DFT results

Crystal  Symmetry  System  Theory  Total energy per atom referenced to zero strain [meV atom⁻¹]  Uniaxial stress (tension positive) [GPa]
rhombohedral ordered InAs0.875Sb0.125  R3  ε_[11-20] = +3%, uniaxial  r2SCAN  5.499  2.202